Relaxed structures from a DFT study of the recoil ejection of Ga from the surface of bare GaSb(110)

They can include metastable forms, forms that only their symmetry keeps from distorting, and reference structures, such as a clean host or a free molecule. Many lattices were held, and may come from another functional. Learned potentials proposed many of the starting structures, and made any amorphous part.

A slab (30 Ga and 30 Sb atoms), relaxed in r2SCAN with the first 24 atoms held:
60
Lattice="12.9496 0 0 0 12.209 0 0 0 23.2" pbc="T T F"
Sb 2.157 4.775 2.002
Sb 6.475 4.777 2
Sb 10.793 4.775 2.002
Sb 2.159 10.876 2
Sb 6.475 10.875 2
Sb 10.791 10.876 2
Ga 0 3.484 2.759
Ga 4.317 3.487 2.758
Ga 8.633 3.487 2.758
Ga 0 9.585 2.756
Ga 4.316 9.586 2.758
Ga 8.633 9.586 2.758
Sb 0 1.48 4.437
Sb 4.318 1.482 4.436
Sb 8.632 1.482 4.436
Ga 2.156 6.043 4.356
Ga 6.475 6.041 4.355
Ga 10.794 6.043 4.356
Sb 0 7.59 4.443
Sb 4.316 7.584 4.438
Sb 8.634 7.584 4.438
Ga 2.16 12.147 4.351
Ga 6.475 12.145 4.352
Ga 10.789 12.147 4.351
Ga 0 3.038 6.593
Ga 4.332 3.042 6.594
Ga 8.616 3.043 6.594
Sb 2.163 4.584 6.607
Sb 6.474 4.609 6.619
Sb 10.785 4.584 6.606
Ga 0 9.147 6.598
Ga 4.332 9.148 6.594
Ga 8.617 9.148 6.595
Sb 2.165 10.691 6.605
Sb 6.475 10.715 6.619
Sb 10.784 10.69 6.604
Sb 4.306 1.493 8.761
Sb 8.642 1.494 8.762
Sb 12.948 1.486 8.763
Sb 4.306 7.596 8.761
Sb 8.641 7.598 8.763
Sb 12.948 7.591 8.765
Ga 2.149 6.029 8.862
Ga 10.796 6.029 8.862
Ga 6.474 6.072 8.88
Ga 2.15 12.135 8.862
Ga 10.796 12.134 8.862
Ga 6.474 12.177 8.88
Ga -0.001 3.47 10.477
Ga 4.326 3.477 10.474
Ga 8.622 3.477 10.477
Ga 4.325 9.581 10.472
Ga 8.621 9.581 10.477
Ga 12.948 9.575 10.478
Sb 2.162 4.769 11.231
Sb 6.472 4.786 11.239
Sb 10.787 4.771 11.232
Sb 2.162 10.874 11.23
Sb 6.47 10.889 11.238
Sb 10.785 10.875 11.232

A slab (30 Ga and 30 Sb atoms), relaxed in PBEsol with the first 24 atoms held:
60
Lattice="12.9496 0 0 0 12.209 0 0 0 23.2" pbc="T T F"
Sb 2.157 4.775 2.002
Sb 6.475 4.777 2
Sb 10.793 4.775 2.002
Sb 2.159 10.876 2
Sb 6.475 10.875 2
Sb 10.791 10.876 2
Ga 0 3.484 2.759
Ga 4.317 3.487 2.758
Ga 8.633 3.487 2.758
Ga 0 9.585 2.756
Ga 4.316 9.586 2.758
Ga 8.633 9.586 2.758
Sb 0 1.48 4.437
Sb 4.318 1.482 4.436
Sb 8.632 1.482 4.436
Ga 2.156 6.043 4.356
Ga 6.475 6.041 4.355
Ga 10.794 6.043 4.356
Sb 0 7.59 4.443
Sb 4.316 7.584 4.438
Sb 8.634 7.584 4.438
Ga 2.16 12.147 4.351
Ga 6.475 12.145 4.352
Ga 10.789 12.147 4.351
Ga -0.001 3.036 6.602
Ga 4.321 3.039 6.601
Ga 8.628 3.039 6.601
Sb 2.159 4.586 6.604
Sb 6.475 4.593 6.604
Sb 10.789 4.587 6.605
Ga 0 9.147 6.607
Ga 4.321 9.144 6.601
Ga 8.629 9.144 6.601
Sb 2.161 10.694 6.602
Sb 6.475 10.698 6.603
Sb 10.788 10.694 6.603
Sb 4.316 1.48 8.756
Sb 8.632 1.482 8.758
Sb 12.948 1.476 8.757
Sb 4.316 7.584 8.756
Sb 8.632 7.585 8.757
Sb 12.948 7.582 8.758
Ga 2.157 6.03 8.854
Ga 6.475 6.039 8.858
Ga 10.79 6.031 8.855
Ga 2.158 12.136 8.854
Ga 6.474 12.144 8.857
Ga 10.789 12.136 8.855
Ga 4.316 3.503 10.424
Ga 8.632 3.504 10.425
Ga 12.948 3.497 10.428
Ga 4.314 9.606 10.423
Ga 8.632 9.607 10.425
Ga 12.947 9.603 10.43
Sb 2.158 4.783 11.219
Sb 6.473 4.786 11.215
Sb 10.789 4.784 11.219
Sb 2.158 10.889 11.218
Sb 6.472 10.89 11.214
Sb 10.786 10.89 11.219

A slab (30 Ga and 30 Sb atoms), relaxed in RPBE with the first 24 atoms held:
60
Lattice="12.9496 0 0 0 12.209 0 0 0 23.2" pbc="T T F"
Sb 2.157 4.775 2.002
Sb 6.475 4.777 2
Sb 10.793 4.775 2.002
Sb 2.159 10.876 2
Sb 6.475 10.875 2
Sb 10.791 10.876 2
Ga 0 3.484 2.759
Ga 4.317 3.487 2.758
Ga 8.633 3.487 2.758
Ga 0 9.585 2.756
Ga 4.316 9.586 2.758
Ga 8.633 9.586 2.758
Sb 0 1.48 4.437
Sb 4.318 1.482 4.436
Sb 8.632 1.482 4.436
Ga 2.156 6.043 4.356
Ga 6.475 6.041 4.355
Ga 10.794 6.043 4.356
Sb 0 7.59 4.443
Sb 4.316 7.584 4.438
Sb 8.634 7.584 4.438
Ga 2.16 12.147 4.351
Ga 6.475 12.145 4.352
Ga 10.789 12.147 4.351
Ga -0.001 3.014 6.67
Ga 4.313 3.012 6.673
Ga 8.636 3.012 6.673
Sb 2.156 4.609 6.7
Sb 6.475 4.604 6.694
Sb 10.792 4.61 6.701
Ga -0.001 9.126 6.673
Ga 4.313 9.118 6.673
Ga 8.637 9.118 6.673
Sb 2.159 10.718 6.699
Sb 6.475 10.709 6.693
Sb 10.79 10.718 6.699
Sb 0 1.514 8.913
Sb 4.316 1.507 8.915
Sb 8.632 1.507 8.916
Sb 0 7.621 8.913
Sb 4.315 7.611 8.916
Sb 8.633 7.611 8.916
Ga 2.155 6.022 9.055
Ga 6.474 6.013 9.05
Ga 10.794 6.023 9.056
Ga 2.157 12.127 9.055
Ga 6.474 12.117 9.05
Ga 10.792 12.129 9.055
Ga -0.001 3.488 10.706
Ga 4.312 3.487 10.705
Ga 8.635 3.488 10.706
Ga 4.312 9.591 10.706
Ga 8.635 9.592 10.705
Ga 12.947 9.595 10.707
Sb 2.156 4.82 11.518
Sb 6.474 4.813 11.515
Sb 10.792 4.819 11.518
Sb 2.156 10.925 11.517
Sb 6.474 10.917 11.515
Sb 10.79 10.927 11.517
